Calculated properties

* KMgAs (P4/nmm): PBE lowest zone-center optical phonon frequency (negative if imaginary) 97.61 cm⁻¹